Simulation summary

When Li3Sr2NbP4 [#164] is calculated with DFT-HSE06, the calculated band-gap energy is 1.04 eV.

We ran DFT-r2SCAN on the Rb6CaF8(110) surface [#225] and found that its specific surface energy is 0.41 J/m².

We ran DFT-r2SCAN on Lu3InO6 [#148] and found that its mass density is 8.89 g/cm^3, its decomposition energy ΔE_d (compound minus competing phases) is 18 meV/atom and its cohesive energy is 6.58 eV per atom.

When PoS2 [#166] is calculated with r2SCAN+D4, the mass density is 5.64 g/cm^3 and the decomposition energy ΔE_d (compound minus competing phases) is -59 meV/atom.

When HfNb2S9 [P21/m] is calculated with r2SCAN, from the optical spectrum, the ω_p,intra is 4.73 eV.

We ran r2SCAN+U on BaNi2F6 [#62] and found that its calculated minimum direct band gap is 5.14 eV.

We ran DFT-PBEsol on CuAu-type ZrHg and found that its bulk modulus is 117 GPa.

When Tl2CaO2 [#164] is calculated with DFT-r2SCAN, the mass density is 8.16 g/cm^3 and the cohesive energy is 4.09 eV per atom.